First-principles data

| Compound | System | Theory | Remark | Result |
|---|---|---|---|---|
| initially bare α-Al2O3(1-102), after replacing 0.8 O per nm² by 2 F each | reaction O(surface) + F2(g) → 2 F(surface) + 1/2 O2(g), 1.22 nm² cell | HSE06//r2SCAN+rVV10 | not checked against measurements | mean reaction energy (from zero up to this coverage) -5.15 eV |
| monolayer H-terminated Ge(111) (one H per top Ge atom) after uptake of a further 1.6 H atoms per nm² | reaction H(g) → H(surface), periodic surface cell, 1.25 nm² in area | HSE06//r2SCAN+rVV10 | r2SCAN+rVV10 missed its lab check on metals; a rebuilt layer, which a real surface needn't reach | mean reaction energy (from zero up to this coverage) -1.87 eV |
| β-Si3N4(10-10) with 4.5 NH2 and 4.5 NH per nm², after replacing 3.0 NH2 per nm² by Cl | reaction NH2(surface) + HCl(g) → Cl(surface) + NH3(g), periodic surface cell, 1.32 nm² in area | HSE06//r2SCAN+rVV10 | not checked against measurements | mean reaction energy (from zero up to this coverage) -0.23 eV; mean reaction energy (from 1.5 per nm² up to this coverage) -0.15 eV |
| Cl-covered Rh(111) at a coverage of 4.0 Cl atoms/nm², starting from the clean surface | reaction Cl(g) → Cl(surface), periodic surface cell, 0.75 nm² in area | RPBE//r2SCAN+rVV10 | r2SCAN+rVV10 missed its lab check; r2SCAN+rVV10's magnetism here may be an artefact | mean reaction energy (from zero up to this coverage) -2.91 eV |
| Br-covered Ru(10-10) at a coverage of 1.1 Br atoms/nm², starting from the clean surface | reaction Br(g) → Br(surface), periodic surface cell, 0.92 nm² in area | RPBE//r2SCAN+rVV10 | r2SCAN+rVV10 missed its lab check; r2SCAN+rVV10's magnetism here may be an artefact | mean reaction energy (from zero up to this coverage) -3.18 eV |
| initially bare WO3(001) (monoclinic phase), 1.8 O/nm² exchanged, 2 F in for every O out | reaction O(surface) + 2 HF(g) → 2 F(surface) + H2O(g), periodic surface cell, 1.08 nm² in area | HSE06//r2SCAN+rVV10 | not checked against measurements | mean reaction energy (from zero up to this coverage) -0.47 eV; mean reaction energy (from 0.9 per nm² up to this coverage) -0.33 eV |
| I-covered Nb(110) at a coverage of 1.1 I atoms/nm², starting from the clean surface | reaction 1/2 I2(g) → I(surface), periodic surface cell, 0.92 nm² in area | rev-vdW-DF2//r2SCAN+rVV10 | r2SCAN+rVV10 missed its lab check | mean reaction energy (from zero up to this coverage) -2.93 eV |
| initially bare Si-Co-Si-trilayer-terminated CoSi2(111) after adsorption of 12.8 Br per nm² | reaction Br(g) → Br(surface), periodic surface cell, 1.10 nm² in area | RPBE//r2SCAN+rVV10 | not checked against measurements; a rebuilt layer, which a real surface needn't reach | mean reaction energy (from zero up to this coverage) -2.04 eV |